First-principles data

- gas-phase protolysis Mo((CH3)3CN)2Cl2 + HI → Mo((CH3)3CN)2ClI + HCl: PBE0-D3(BJ)//ωB97X-D3(BJ) (remark: the same calculation in ωB97M-V missed its lab check on activation energies) ΔH‡ (298 K, singlet path, vs. separated reactants) 17.7 kJ mol⁻¹
- gas-phase oxidative addition Ru(PhEt) + H2S → RuH(PhEt)(SH), PhEt: ethylbenzene: r²SCAN-D4//ωB97X-D3(BJ) (ωB97X-V for some structures) (remark: the same calculation in ωB97M-V missed its lab check on activation energies) enthalpy of activation at 298 K (triplet pathway, from separated reactants) -105.1 kJ mol⁻¹
- the gas-phase abstraction Sc(N(CH3)2)3 + OH → Sc(CH3NCH2)(N(CH3)2)2 + H2O: ωB97M-V//ωB97X-D3(BJ) (remark: this method missed its lab check on activation energies; the saddle lies below the separated products) H(TS) − H(separated reactants) at 298 K on the doublet (S = 1/2) surface -215.6 kJ mol⁻¹